{"formula": "m-zirconia", "case": "Y atom occupying a Zr lattice site complexed with an Y atom occupying a Zr lattice site, charge -1, spin 1/2, about C1 symmetry, nucleus: O with 3 Zr at 2.06 to 2.17 Å, 2.69 Å from the atom with the most spin", "xc": "r2SCAN on HSE06 geometries", "remark": "this charge is never the stable one", "¹⁷O quadrupole coupling constant [MHz]": -1.83, "atomic spin population (Voronoi partitioning) [electrons]": 0.098}